{"compound": "Dy2O3", "space_group": "Ia-3", "system": "Be on Dy's site, on the 8a site with 6 O neighbours at a mean 2.28 Å", "method": "r2SCAN", "remark": "this charge state isn't settled", "dNN(Be–O) at q = +3 [Å]": 1.65, "off-center distance of the Be dopant, charge state +3 [Å]": 0.92, "dNN(Be–O) at q = +2 [Å]": 1.67, "off-center distance of the Be dopant, charge state +2 [Å]": 0.84, "dNN(Be–O) at q = 0 [Å]": 1.60, "off-center distance of the Be dopant, charge state 0 [Å]": 1.06}
{"compound": "cubic SrTiO3", "system": "Be substituting for Sr", "method": "DD-RSH-CAM", "remark": "this charge state isn't settled", "dNN(Be–O) at q = +2 [Å]": 1.55, "off-center distance of the Be dopant, charge state +2 [Å]": 1.16, "dNN(Be–O) at q = 0 [Å]": 1.55, "off-center distance of the Be dopant, charge state 0 [Å]": 1.42}